According to HSE06 on r2SCAN geometries, an O atom (bonded to 2 In and 1 Ga; to 2 In, 1 Ga and 1 Zn without the defect; 2.78 Å from the defect) at an O vacancy holding one H (charge +1; as H on metal; the missing O was bonded to 3 In and 1 Ga; nearest metals Ga at 1.9 Å, In at 2.2 Å, In at 2.4 Å, In at 2.5 Å and Ga at 3.4 Å) in In-Ga-Zn oxide (amorphous, 2:1:2 metal atomic ratio) (remark: such values missed their lab check; a learned potential made the glass) has a quadrupole coupling C_Q of ¹⁷O of 3.72 MHz.
According to r2SCAN, an O atom (bonded to 2 In and 1 Ga; 2.79 Å from the defect) at interstitial H (charge -1; as H on metal; nearest metals Ga at 1.8 Å, In at 2.0 Å, Zn at 2.5 Å, In at 3.1 Å and Ga at 3.2 Å) in In-Ga-Zn oxide (amorphous, 2:1:1 metal atomic ratio) (remark: such values missed their lab check; a learned potential made the glass; usually not the lowest form at this charge) has a quadrupole coupling C_Q of ¹⁷O of 5.17 MHz and a field-gradient asymmetry η of 0.38.
According to r2SCAN, an O atom (bonded to 3 In at 1.99 to 2.15 Å) in amorphous InGaZnO4 quenched at 3 K/ps (defect-free, melt-quenched sample 8) (remark: such values missed their lab check; a learned potential made the glass) has a quadrupole coupling C_Q of ¹⁷O of 4.74 MHz and a field-gradient asymmetry η of 0.75.
At the r2SCAN level, an O atom (bonded to 4 In; 2.85 Å from the defect) at interstitial H (charge -1; as a hydroxyl; nearest metals In at 2.4 Å, In at 2.6 Å, In at 2.6 Å, In at 2.9 Å and In at 3.0 Å) in amorphous In-Zn-O with In:Zn = 5:1 (remark: such values missed their lab check; a learned potential made the glass; it may ionize in a larger cell; metals trap two of the electrons, and in HSE06 such forms are almost never as stable as charge +1; includes a lasting rearrangement of the glass) shows a quadrupole coupling C_Q of ¹⁷O of -2.55 MHz and a field-gradient asymmetry η of 0.56.
According to r2SCAN, an O atom (bonded to 3 In and 1 Zn; 2.76 Å from the defect) at interstitial H (charge -1; as a hydroxyl; nearest metals Zn at 2.5 Å, In at 2.5 Å, In at 2.5 Å, In at 2.7 Å and Zn at 2.9 Å) in In-Ga-Zn oxide (amorphous, 4:2:3 metal atomic ratio) (remark: such values missed their lab check; a learned potential made the glass; it may ionize in a larger cell; metals trap two of the electrons, and in HSE06 such forms are almost never as stable as charge +1; the sign means little, as η is near 1) has a quadrupole coupling C_Q of ¹⁷O of -1.65 MHz and a field-gradient asymmetry η of 0.90.
At the HSE06 on r2SCAN geometries level, an O atom (bonded to 2 Ga and 2 Zn; 3.07 Å from the defect) at interstitial H (charge -1; as H on metal; nearest metals Ga at 1.6 Å, Zn at 1.8 Å, Ga at 2.9 Å, Ga at 3.2 Å and Zn at 3.2 Å) in amorphous Ga-Zn-O with Ga:Zn = 2:1 (remark: such values missed their lab check; a learned potential made the glass; usually not the lowest form at this charge; includes a lasting rearrangement of the glass) shows a quadrupole coupling C_Q of ¹⁷O of 3.30 MHz.
At the LAK on r2SCAN geometries level, an O atom (bonded to 1 In and 2 Ga at 1.85 to 2.19 Å) in amorphous In-Ga-O with In:Ga = 1:1 (defect-free, melt-quenched sample 1) (remark: such values missed their lab check; a learned potential made the glass) shows a quadrupole coupling C_Q of ¹⁷O of 5.58 MHz.
At the r2SCAN level, an O atom (bonded to 1 In, 1 Ga and 1 Zn; 3.51 Å from the defect) at interstitial H (charge +1; as a hydroxyl; nearest metals Ga at 2.5 Å, Ga at 2.6 Å, In at 2.9 Å, In at 3.3 Å and Zn at 3.5 Å) in amorphous In-Ga-Zn oxide (In:Ga:Zn = 1:3:2) (remark: such values missed their lab check; a learned potential made the glass) shows a quadrupole coupling C_Q of ¹⁷O of 4.64 MHz and a field-gradient asymmetry η of 0.63.